amorphous InGaZnO4 generated with a cooling rate of 3 K/ps, O atom (bonded to 3 Ga and 1 Zn; 3.45 Å from the defect) at an O vacancy holding one H (charge -1; as H on metal; the missing O was bonded to 2 In and 1 Ga; nearest metals Ga at 1.7 Å, In at 1.8 Å, In at 2.2 Å, Ga at 3.3 Å and Zn at 3.5 Å)
functional: LAK on r2SCAN geometries
remark: such values missed their lab check; a learned potential made the glass; it may ionize in a larger cell; metals trap two of the electrons, and in HSE06 such forms are almost never as stable as charge +1
C_Q(¹⁷O): 2.09 MHz